Q: What does GGA-PBEsol give for Al₄Ga₂InSc₃P₁₀ (C2)?
A: The electron band mass is 0.60 m_0.

Q: What does GGA-PBEsol give for pyrochlore Pt₂Lu₂O₇?
A: The electron band mass is 1.12 m_0.

Q: What does MN15-L give for Y₂Se₃ (diyttrium triselenide) (P3̄m1) (+2.25% shear strain between [1-100] and [0001]) (remark: doubtful)?
A: The electron band mass is 0.40 m_0.

Task: estimate the rSCAN result for B₅PAs₂Sb₂ (I4̄m2).
Answer: electron band mass 0.44 m_0

Task: estimate the GGA-PBEsol result for AgLuBaS₃ (Cmcm).
Answer: electron band mass 0.64 m_0

Q: What does GGA-PBEsol give for WIn₆O₁₂ (R3̄) (+2.4% biaxial strain in the (10-10) plane)?
A: The electron band mass is 0.23 m_0.

Q: What does r²SCAN+D4 give for RbMg4Sb3 (P4/mmm) (+1% uniaxial strain along [001], other dimensions held)?
A: The electron band mass is 0.38 m_0.

Q: What does AM05 give for Sc₂GeO₅ (C2/c) (+2% uniaxial strain along [010])?
A: The electron band mass is 0.97 m_0.